Simulation summary

## TiEuPrO4 [P-1, #2]
r2SCAN+U results
volume: 13.8 Å³/atom

## Ti2CaO4 [Cmcm, #63], double counting: following, bands: pbesol, kelvin: 600
PBEsol+DMFT at 600 K, paramagnetic results
gap of the paramagnet by DMFT: 0.0 eV
mass enhancement by DMFT: 1.98
electronic heat capacity coefficient γ by DMFT, per formula unit: 20.4 mJ/(mol K²)
paramagnet's largest lasting local moment along one axis by DMFT: 0.45 μB
largest instantaneous local moment along one axis by DMFT: 1.33 μB